| compound | symmetry | system | theory | remark | result |
|---|---|---|---|---|---|
| Ir(111) (clean surface) | - | ordered monolayer of the carboxylic acid C12H25NO2 (R-COOH → RCOO* + ½ H2, R = 11-aminoundecyl), grafting density 4.49 molecules/nm², 2 per simulation cell | BEEF-vdW on rev-vdW-DF2 geometries | not checked against measurements | φ (uncoated substrate) 5.72 eV |
| wurtzite AlN | P63mc | Mo on Al's site, charge +2, spin 1/2, about Cs symmetry, nucleus: Al with 4 N at 1.85 to 1.95 Å, 3.17 Å from the atom with the most spin, mean of 2 alike | DD-PBE0 on HSE06 geometries | - | quadrupole coupling constant C_Q(²⁷Al) 8.40 MHz; Voronoi atomic spin population ρ 0.006 electrons |